First-principles data

Nb3B2 (space group P4/mbm) by r²SCAN + SOC (remark: The undoped crystal's own electrons and holes change the coefficient by 10 μV/K or more up to 10²¹ per cm³ at 300 K, up to 10²¹ at 600 K and up to 10²¹ at 900 K, and the second set's often at heavier doping and lower temperature too. Those values hang on the overlap, and on giving electrons and holes the same relaxation time. r2SCAN can close a real gap) → undoped electrical conductivity over relaxation time at 300 K 420 ×10¹⁸ per Ω m s, undoped electrical conductivity over relaxation time at 600 K 420 ×10¹⁸ per Ω m s, undoped electrical conductivity over relaxation time at 900 K 420 ×10¹⁸ per Ω m s
Ge3AsP2 (space group C2/m) by r²SCAN + SOC (remark: The undoped crystal's own electrons and holes change the coefficient by 10 μV/K or more up to 10¹⁹ per cm³ at 900 K, and the second set's often at heavier doping and lower temperature too. Those values hang on the gap, and on giving electrons and holes the same relaxation time. r2SCAN usually makes a gap too narrow. HSE06 gives these bands a gap of 1.07 eV) → undoped electrical conductivity over relaxation time at 600 K 0.0058 ×10¹⁸ per Ω m s, undoped electrical conductivity over relaxation time at 900 K 0.12 ×10¹⁸ per Ω m s
Ge2As2Te5 (space group P-3m1) by HSE06 + SOC → undoped electrical conductivity over relaxation time at 300 K 0.0027 ×10¹⁸ per Ω m s, undoped electrical conductivity over relaxation time at 600 K 0.38 ×10¹⁸ per Ω m s, undoped electrical conductivity over relaxation time at 900 K 2.5 ×10¹⁸ per Ω m s
ordered W0.5Mo0.5Te2 (space group Cmm2) by r²SCAN + SOC (remark: The undoped crystal's own electrons and holes change the coefficient by 10 μV/K or more up to 10¹⁹ per cm³ at 900 K, and the second set's often at heavier doping and lower temperature too. Those values hang on the gap, and on giving electrons and holes the same relaxation time. r2SCAN usually makes a gap too narrow. HSE06 gives these bands a gap of 1.07 eV) → undoped electrical conductivity over relaxation time at 600 K 0.0024 ×10¹⁸ per Ω m s, undoped electrical conductivity over relaxation time at 900 K 0.070 ×10¹⁸ per Ω m s
hafnium trisulfide (space group Cmcm) by HSE06 + SOC → ratio of a-axis electrical conductivity to relaxation time at 900 K without doping 7.1e-05 ×10¹⁸ per Ω m s, conductivity-to-relaxation-time ratio (undoped, b direction, 900 K) 1e-05 ×10¹⁸ per Ω m s, undoped electrical conductivity over relaxation time along the c axis at 900 K 0.00026 ×10¹⁸ per Ω m s
C40 tungsten disilicide by HSE06 + SOC → ratio of a-axis electrical conductivity to relaxation time at 300 K without doping 0.0011 ×10¹⁸ per Ω m s, ratio of a-axis electrical conductivity to relaxation time at 600 K without doping 0.16 ×10¹⁸ per Ω m s, ratio of a-axis electrical conductivity to relaxation time at 900 K without doping 1.2 ×10¹⁸ per Ω m s, undoped electrical conductivity over relaxation time along the c axis at 300 K 0.0014 ×10¹⁸ per Ω m s, undoped electrical conductivity over relaxation time along the c axis at 600 K 0.20 ×10¹⁸ per Ω m s, undoped electrical conductivity over relaxation time along the c axis at 900 K 1.5 ×10¹⁸ per Ω m s
PdTeI2 (space group P-1) by r²SCAN + SOC (remark: The undoped crystal's own electrons and holes change the coefficient by 10 μV/K or more up to 10¹⁸ per cm³ at 300 K, up to 10²⁰ at 600 K and up to 10²⁰ at 900 K, and the second set's often at heavier doping and lower temperature too. Those values, of which some even have their sign reversed, hang on the gap, and on giving electrons and holes the same relaxation time. r2SCAN usually makes a gap too narrow. HSE06 gives these bands a gap of 0.49 eV) → undoped electrical conductivity over relaxation time at 300 K 0.054 ×10¹⁸ per Ω m s, undoped electrical conductivity over relaxation time at 600 K 0.86 ×10¹⁸ per Ω m s, undoped electrical conductivity over relaxation time at 900 K 2.9 ×10¹⁸ per Ω m s
Lu3BiO3 (space group C2/m) by r²SCAN + SOC (remark: The undoped crystal's own electrons and holes change the coefficient by 10 μV/K or more up to 10¹⁸ per cm³ at 300 K, up to 10¹⁹ at 600 K and up to 10²⁰ at 900 K, and the second set's often at heavier doping and lower temperature too. Those values hang on the gap, and on giving electrons and holes the same relaxation time. r2SCAN usually makes a gap too narrow. HSE06 gives these bands a gap of 0.48 eV) → electrical conductivity divided by relaxation time (undoped, third-best conducting axis, 300 K) 0.0045 ×10¹⁸ per Ω m s, electrical conductivity divided by relaxation time (undoped, third-best conducting axis, 600 K) 0.12 ×10¹⁸ per Ω m s, electrical conductivity divided by relaxation time (undoped, third-best conducting axis, 900 K) 0.34 ×10¹⁸ per Ω m s